{"compound": "diffusion of the interstitial H along the (112)[1-10] symmetric tilt grain boundary in C11b MoSi2", "method": "DFT (PBEsol)", "remark": "not checked against measurements", "migration energy along [1-10] [eV]": 0.81, "migration energy along [11-1] [eV]": 1.25, "lowest activation energy for migration along the boundary minus that in the bulk [eV]": 0.39, "migration barrier in the easiest direction minus the bulk's, plus the segregation energy [eV]": -0.53}
{"compound": "tungsten mononitride (WN)", "space_group": "Pm-3m", "system": "interstitial vanadium diffusion", "method": "PBEsol on r²SCAN geometries", "remark": "not checked against measurements; a lower path may be missing", "migration barrier in all three dimensions [eV]": 6.69, "highest saddle-point energy along the V diffusion path relative to bulk V [eV]": 4.94}
{"compound": "diffusion of the pair of substitutional Ag and a vacancy on Al sites along the Σ5 (310)[001] symmetric tilt grain boundary in CsCl-type IrAl", "method": "RPBE", "remark": "not checked against measurements", "migration energy along [001] [eV]": 1.14}
{"compound": "zinc-blende gallium(III) phosphide", "system": "interstitial hafnium diffusion, path: the lowest for long-range travel, charge +4", "method": "DFT (PBEsol)", "remark": "not checked against measurements", "activation energy for migration [eV]": 2.23, "migration volume ΔVm = ∂Em/∂P [Å3]": 1.7, "biaxial strain sensitivity of the activation energy for migration, (001) plane, tension positive [meV/%]": -10, "lowest (signed) strain coefficient of the migration energy among orientations, under uniaxial tension along [110] [meV/%]": -48, "highest change in migration barrier per unit tensile strain over all orientations, uniaxial stress along [110] [meV/%]": 38}
{"compound": "purple gold (AuAl2)", "space_group": "Fm-3m", "system": "vacancy-mediated migration of scandium, on Al's site, paired with a vacancy of Al", "method": "optB86b-vdW on r²SCAN geometries", "remark": "not checked against measurements; activation energies built on it missed their lab check", "migration barrier in all three dimensions [eV]": 0.93, "maximum saddle-point energy of the dopant-moving jumps, with the lowest dopant–vacancy pair as zero [eV]": 0.44}
{"compound": "Si adatom on Ni/Si-terminated δ-Ni2Si(001)", "system": "ideal cut, lowest-energy termination", "method": "DFT (PBEsol)", "remark": "the same calculation in r2SCAN missed its lab check on pure metals' adatoms; its lowest form is Si on Ni's site plus Ni adatom; this ideal face wouldn't be stable in equilibrium", "migration energy along [010] [eV]": 0.63, "diffusion activation energy Q = E_f + Em along [010], stoichiometric crystal at 300 °C [eV]": 1.44, "barrier height for diffusion in the [010] direction (lowest metastable state on the path taken as zero) [eV]": 0.63, "TS energy along [010] relative to the unreconstructed defect [eV]": 0.58, "Em⊥, migration barrier perpendicular to the [010] direction [eV]": 0.82, "activation energy for diffusion perpendicular to [010] (formation + migration), stoichiometric crystal at 300 °C [eV]": 1.63}
{"compound": "diffusion of the interstitial C along the coincidence interface of tetragonal MoSi2(110) with Ta-terminated WC-type TaN(0001)", "system": "matched at 4:9 surface cells, rotated by 0.1°, TaN strained by 2.8% and 2.5%", "method": "RPBE", "remark": "the same calculation in r2SCAN missed its lab check; an idealized interface", "migration energy along [-111] [eV]": 1.89, "migration energy barrier for the in-plane direction perpendicular to [-111] [eV]": 2.03, "lowest activation energy for migration along the boundary minus that in the bulk [eV]": 1.53, "migration barrier in the easiest direction minus the bulk's, plus the segregation energy [eV]": -2.31}
{"compound": "molybdenum hemicarbide (Mo2C)", "space_group": "Pbcn", "system": "vacancy-mediated migration of tantalum, on Mo's site, paired with a vacancy of Mo, axes a < c < b", "method": "r2SCAN meta-GGA", "remark": "not checked against measurements; activation energies built on it missed their lab check", "migration energy along [100] [eV]": 2.59, "upper bound on the barrier to 3D long-range migration, Em [eV]": 2.74, "maximum saddle-point energy of the dopant-moving jumps, with the lowest dopant–vacancy pair as zero [eV]": 2.38}
{"compound": "cubic yttrium(III) oxide", "system": "interstitial tantalum diffusion, path: the lowest for long-range travel, charge +2", "method": "DFT (PBEsol)", "remark": "a change of spin could lower the barrier; not checked against measurements", "activation energy for migration [eV]": 2.43, "migration volume ΔVm = ∂Em/∂P [Å3]": 0.7}
{"compound": "RuSi", "space_group": "Pm-3m", "system": "Ir migration by the interstitial mechanism", "method": "PBEsol on r²SCAN geometries", "remark": "not checked against measurements", "migration barrier in all three dimensions [eV]": 0.63, "highest saddle-point energy along the Ir diffusion path relative to bulk Ir [eV]": 8.22, "energy of the true interstitial relative to the lowest-energy configuration, in which it occupies a host site [eV]": 0.00, "direct interstitial hopping barrier (no intermediate substitutional configuration) [eV]": 0.67}
{"compound": "aluminium (Al)", "space_group": "Fm-3m", "system": "aluminum diffusion via vacancies, self-diffusion", "method": "optB86b-vdW on r²SCAN geometries", "remark": "not checked against measurements", "migration barrier in all three dimensions [eV]": 0.57}
{"compound": "diffusion of the interstitial Cl along the (11-22) twin boundary in WC-type TaN", "method": "DFT (PBEsol)", "remark": "not checked against measurements", "migration energy along [1-100] [eV]": 3.27, "migration energy along [11-2-3] [eV]": 0.46}
{"compound": "c-boron monoarsenide", "system": "interstitial sulfur diffusion, path: the lowest for long-range travel, charge 0", "method": "HSE06 hybrid DFT", "remark": "an unconfirmed saddle; not checked against measurements", "activation energy for migration [eV]": 1.18, "migration volume ΔVm = ∂Em/∂P [Å3]": 2.8, "rate of change of the diffusion barrier with equibiaxial tensile strain in the (001) plane, lowest value over orientations [meV/%]": -53, "dE_m/dε for in-plane biaxial strain, (001) plane (ε > 0 in tension, max. over orientations) [meV/%]": -11, "lowest (signed) strain coefficient of the migration energy among orientations, under uniaxial tension along [110] [meV/%]": -161, "highest change in migration barrier per unit tensile strain over all orientations, uniaxial stress along [110] [meV/%]": 151}
{"compound": "diffusion of the N vacancy along the Σ5 (210)[001] symmetric tilt grain boundary in rock-salt TiN", "method": "RPBE", "remark": "not checked against measurements", "migration energy along [001] [eV]": 2.33, "migration energy along [1-20] [eV]": 2.60, "lowest activation energy for migration along the boundary minus that in the bulk [eV]": -1.00, "migration barrier in the easiest direction minus the bulk's, plus the segregation energy [eV]": -1.00}
{"compound": "Ta4N3", "space_group": "I4/mmm", "system": "interstitial silicon diffusion, vacancy-ordered rock-salt structure", "method": "optB86b-vdW on r²SCAN geometries", "remark": "not checked against measurements; a lower path may be missing", "in-plane migration barrier, (001) plane [eV]": 4.47, "upper bound on the barrier to 3D long-range migration, Em [eV]": 5.89, "highest saddle-point energy along the Si diffusion path relative to bulk Si [eV]": 8.11}
{"compound": "cubic Sc2O3", "space_group": "Ia-3", "system": "He migration by the interstitial mechanism, path: the lowest for long-range travel, charge 0", "method": "HSE06 hybrid DFT", "remark": "not checked against measurements", "activation energy for migration [eV]": 1.10, "migration volume ΔVm = ∂Em/∂P [Å3]": 2.2, "rate of change of the diffusion barrier with equibiaxial tensile strain in the (001) plane, lowest value over orientations [meV/%]": -45, "dE_m/dε for in-plane biaxial strain, (001) plane (ε > 0 in tension, max. over orientations) [meV/%]": 3, "lowest (signed) strain coefficient of the migration energy among orientations, under uniaxial tension along [110] [meV/%]": -45, "highest change in migration barrier per unit tensile strain over all orientations, uniaxial stress along [110] [meV/%]": 11}
{"compound": "diffusion of the interstitial C along the coincidence interface of NiAl(110) with O-terminated α-quartz SiO2(0001)", "system": "matched at 15:8 surface cells, rotated by 30°, SiO2 strained by 2.9% and 0.8%", "method": "RPBE", "remark": "the same calculation in r2SCAN missed its lab check; an idealized interface; some host atoms leave their sites in the lowest form", "migration energy along [001] [eV]": 1.52, "migration energy along [1-10] [eV]": 1.52, "lowest activation energy for migration along the boundary minus that in the bulk [eV]": 1.11, "migration barrier in the easiest direction minus the bulk's, plus the segregation energy [eV]": -1.22}
{"compound": "zirconium boride (ZrB2)", "space_group": "P6/mmm", "system": "interstitial gold diffusion", "method": "PBEsol on r²SCAN geometries", "remark": "not checked against measurements; a lower path may be missing", "in-plane migration barrier, (001) plane [eV]": 4.73, "upper bound on the barrier to 3D long-range migration, Em [eV]": 4.84, "direct interstitial hopping barrier (no intermediate substitutional configuration) [eV]": 0.31}
{"compound": "ZrN", "space_group": "Fm-3m", "system": "Os migration by the vacancy mechanism, on Zr's site, paired with a vacancy of Zr", "method": "optB86b-vdW on r²SCAN geometries", "remark": "not checked against measurements; a structure wasn't relaxed in its final electronic state; activation energies built on it missed their lab check", "migration barrier in all three dimensions [eV]": 3.09, "maximum saddle-point energy of the dopant-moving jumps, with the lowest dopant–vacancy pair as zero [eV]": 3.10}
{"compound": "zirconium monocarbide (ZrC)", "space_group": "Fm-3m", "system": "vacancy-mediated migration of silicon, on C's site, paired with a vacancy of C", "method": "HSE06 on r²SCAN geometries", "remark": "not checked against measurements; a hybrid on so coarse a k-mesh is unreliable in a metal; activation energies built on it missed their lab check", "migration barrier in all three dimensions [eV]": 2.40, "maximum saddle-point energy of the dopant-moving jumps, with the lowest dopant–vacancy pair as zero [eV]": 2.40}
{"compound": "diffusion of the pair of substitutional W and a vacancy on Si sites along the (011) twin boundary in MnP-type NiSi", "method": "RPBE", "remark": "not checked against measurements; a path might leave an antisite behind", "migration energy along [100] [eV]": 1.60, "migration energy along [01-1] [eV]": 1.60, "lowest activation energy for migration along the boundary minus that in the bulk [eV]": 0.44, "migration barrier in the easiest direction minus the bulk's, plus the segregation energy [eV]": -0.15}
{"compound": "diffusion of the interstitial C along the coincidence interface of C54 TiSi2(001) with Ta-terminated WC-type TaN(0001)", "system": "matched at 7:19 surface cells, rotated by 4.2°, TaN strained by -1.2% and -1.8%, with a the shortest axis and c the longest", "method": "r2SCAN meta-GGA", "remark": "this method missed its lab check; an idealized interface; the host has moments that may be an artifact; not relaxed in its magnetic state", "migration energy along [110] [eV]": 1.88, "migration energy barrier for the in-plane direction perpendicular to [110] [eV]": 1.88, "lowest activation energy for migration along the boundary minus that in the bulk [eV]": 0.90, "migration barrier in the easiest direction minus the bulk's, plus the segregation energy [eV]": -1.28}
{"compound": "transport of a substitutional W atom with an accompanying vacancy on the Ni sublattice along the Σ3 (111)[1-10] symmetric tilt grain boundary of CsCl-prototype NiAl", "method": "r2SCAN meta-GGA", "remark": "not checked against measurements; a path might leave an antisite behind; a lower path may exist", "migration energy along [1-10] [eV]": 2.70, "migration energy along [11-2] [eV]": 2.70, "lowest activation energy for migration along the boundary minus that in the bulk [eV]": -0.02, "migration barrier in the easiest direction minus the bulk's, plus the segregation energy [eV]": -0.62}
{"compound": "niobium diboride (NbB2)", "space_group": "P6/mmm", "system": "interstitial rhodium diffusion", "method": "optB86b-vdW on r²SCAN geometries", "remark": "not checked against measurements", "in-plane migration barrier, (001) plane [eV]": 3.38, "upper bound on the barrier to 3D long-range migration, Em [eV]": 3.61, "highest saddle-point energy along the Rh diffusion path relative to bulk Rh [eV]": 9.31, "energy of the true interstitial relative to the lowest-energy configuration, in which it occupies a host site [eV]": 3.29, "direct interstitial hopping barrier (no intermediate substitutional configuration) [eV]": 0.15}